First-principles data

HSE06-D3(BJ)//r2SCAN+rVV10 with a CCSD(T) cluster correction run on α-cristobalite SiO₂(101) at a single-silanol coverage of 4.9 groups/nm², etch step (*O)2SiF2 + COF2(g) → (*O)SiF3 + *OCOF (COF2 breaking the Si-O back bond; once the site has reacted with 1 HF), 1.63 nm² surface cell (remark: not checked against measurements) finished: E_ads = E(surface + reactant) − E(surface) − E(reactant) = -0.40 eV, ΔE_rxn from isolated reactants to product = -0.18 eV
r2SCAN with a full core hole run on amorphous InGaZnO4, O atom (neighbours Ga at 1.89 Å (which has 4 O), Ga at 2.04 Å (5 O), Zn at 2.08 Å (4 O), Zn at 2.16 Å (4 O); 3.71 Å from the defect) at an O vacancy (charge +2; the missing O was bonded to 1 Ga and 2 Zn; nearest metals Zn at 2.3 Å, Zn at 3.0 Å, Ga at 3.4 Å, Zn at 3.5 Å and Ga at 3.6 Å) (remark: such values missed their lab check; a learned potential made the glass; includes a lasting rearrangement of the glass) finished: defect-induced shift of the same atom's O K-edge onset = 0.16 eV, defect-induced shift of the same atom's O K-edge absorption centroid = -0.04 eV